Simulation summary

Crystal & Space group & Case & Theory & Remark & Result \\
\hline
Ba3ZrTiSnO9 & Amm2 & - & PBE+U & - & average volume per atom 14.4 Å3/atom \\
monoclinic Cd4SeTe3 & Pm & - & PBEsol & - & theoretical electronic band gap 0.42 eV \\
trigonal SnSSe & P3m1 & two-dimensional crystal, 3 layers & HSEsol & doubtful & electron affinity (EA) 5.48 eV \\
orthorhombic Ga4In4As3P5 & Amm2 & - & r2SCAN & - & average electron effective mass 0.07 m_0 \\
Mg2SSe & C2/m & neutral S vacancy, under -2.4% of biaxial strain in the (11-20) plane ({110} on the underlying cubic axes), 72-atom cell, from the pure elements & r2SCAN & doubtful: it includes the strain energy of another functional's geometry & defect formation energy 4.68 eV \\
rhombohedral CoTiGe2Si2 & R3m & neutral Co_Ti, 24-atom cell, from the pure elements & PBE & - & defect formation energy 1.63 eV \\
monoclinic palladium diphosphide (100) surface & C2/c & 5.9 Å film & r2SCAN & - & surface energy 0.99 J/m^2 \\
elemental phosphorus & - & Sb_P in a sheet, under +0.8% of biaxial strain in its plane, 12.5% Sb & PBE & doubtful & electron affinity (EA) 3.84 eV \\